- ordered Ga0.5Al0.5N (space group P3m1, trigonal), O_N (next to 1 Al and 3 Ga), +0.5% equibiaxial strain parallel to (0001), O doping level 25%: DFT-PBEsol a-axis length 3.162 Å, unit-cell edge length c 5.269 Å, average bond length at the dopant site (4 nearest neighbors) 2.027 Å, atomic volume change ΔΩ/Ω0 3.667 %
- A15 Nb3Ga, Zr_Nb, 1 in every 24 substituted: DFT-PBE a-axis length 5.190 Å, average bond length at the dopant site (14 nearest neighbors) 3.051 Å, atomic volume change ΔΩ/Ω0 0.832 %
- L10 AgAu: DFT-PBE bulk modulus 115 GPa
- Zr2Ir (space group I4/mcm): DFT (LDA) DOS within ~0.2 eV of EF 1.103 states/eV per atom
- (1 1 0) Li3Ag surface (space group Fm-3m, cubic), 6.8 Å thick: PBE+D4 (remark: doubtful) DOS within ~0.2 eV of EF 0.390 states/eV per atom
- TiS2 (space group P-3m1), neutral Ti interstitial, 27-atom cell, Ti-rich: DFT-PBE (remark: doubtful: it includes the strain energy of another functional's geometry) ΔEf -2.44 eV
- ordered InGaSb0.25As0.75Bi (space group R3m, rhombohedral): optB88-vdW (remark: doubtful: it includes the strain energy of another functional's geometry) formation energy referenced to the R3m phases of InGaSbBi and InGaAsBi -2.361 meV/atom
- (1 1 0) Co surface (space group Fm-3m, cubic), 4.9 Å thick: DFT-PBEsol γ_surf 2.87 J m-2; vs measured: Co (Fm-3m): mean surface energy = 1.95 J/m² (solid-vapour, near melting point)
- CdZn5O6 (space group P3m1, trigonal), neutral Li_i, 36-atom supercell, elemental reference states: PW91 (remark: doubtful: it includes the strain energy of another functional's geometry) ΔEf -0.49 eV
- InGaO3 (space group R3c, rhombohedral): MACE-MPA-0+D3(BJ) (machine-learned potential) elastic stiffness coefficient c44 68.57 GPa, Poisson's ratio νH in the Hill approximation 0.309, vL (polycrystal) 6.270 km/s, speed of sound (shear waves, polycrystal) 3.296 km/s, Debye temperature derived from elastic moduli 490.2 K
- (0 1 0) ordered Cd0.75Hg0.25S0.5Se0.5 surface (space group Cm, monoclinic), 4.3 Å thick: PET-OMAD-S+D3(BJ) (machine-learned potential) γ_surf 0.48 J m-2
- HfSnS3Se (space group Cm, monoclinic), two-dimensional (2D) nanosheet, 1L: vdW-DF-cx (remark: doubtful) conduction band minimum below the vacuum level 6.23 eV
- (0 1 0) PtNi2 surface (space group P2_1/m, monoclinic), 5.3 Å thick: MACE-MPA-0 (machine-learned potential) γ_surf 2.12 J m-2
- Y2O3 (space group R-3c), (0001) surface, 10.0 Å film: WC conduction band minimum below the vacuum level 0.42 eV; vs measured: Y2O3 (Ia-3): electron affinity = 1.84 eV
- InGa5As2Sb4 (space group P1), neutral Sb vacancy (site 3 of 4), 24-atom cell: DFT-PBE average outward displacement of the defect's nearest neighbors -0.154 Å, displacement d_max of the most displaced host atom 0.863 Å
- TiBr3 (space group R-3), sheet, 1 layer: optB88-vdW work function 5.11 eV